Crystal; Case; Theory; Remark; FS segregation energy with the solute in its most stable site on either fracture surface, substitutional site in bulk Ru as zero (negative = bound) [eV]
Co at the Σ13 (31-40) symmetric tilt grain boundary about [0001] in hcp Ru; solute concentration at the boundary of 1 atom/0.83 nm²; r2SCAN; "not checked against measurements; the host has moments that may be an artifact"; -0.85